Q: What does transition-state theory on r2SCAN+rVV10 give for the reaction O-Si(SiCl3)Cl2* + NH3 → O-SiCl2(NH2)* + SiHCl3 (co-reactant's ligand exchange; following O-H* + Si2Cl6 → O-Si(SiCl3)Cl2* + HCl; the grafted Si is bonded to one O of the surface; SiCl3 = trichlorosilyl) on α-cristobalite SiO$_{2}$(101) with a single-silanol surface concentration of 4.9 × 10¹⁴ cm⁻² (simulation cell of area 1.63 nm²) (remark: this method missed its lab check on barriers)?
A: The log10 of the number of barrier crossings per second per free site from the gas at 1 Torr and 100 °C is -6.3, the log10 of the number of barrier crossings per second per free site from the gas at 1 Torr and 200 °C is -4.8, the log10 of the number of barrier crossings per second per free site from the gas at 1 Torr and 300 °C is -3.7, the log10 of the number of barrier crossings per second per free site from the gas at 1 Torr and 400 °C is -3.0, the log10(k$_{f}$/s⁻¹) at 100 °C starting from the adsorbed pre-reaction complex is -3.0 and the log10(k$_{f}$/s⁻¹) at 200 °C starting from the adsorbed pre-reaction complex is 0.3.